{"compound": "PCl3 (phosphorus trichloride)", "space_group": "P63, hexagonal", "method": "r²SCAN+D3(BJ)", "formation energy [eV per atom]": -0.8}
{"compound": "W3HfC2N2", "space_group": "Pmm2, orthorhombic", "method": "DFT (PBE)", "remark": "doubtful: it includes the strain energy of another functional's geometry", "formation energy [eV per atom]": -0.3}
{"compound": "ordered GaP0.5As0.5", "space_group": "P3m1, trigonal", "method": "DFT (PBE)", "formation energy [eV per atom]": -0.4}
{"compound": "TaMoC2 (tantalum molybdenum carbide)", "space_group": "P4/mmm, tetragonal", "method": "optB86b-vdW", "formation energy [eV per atom]": -0.3}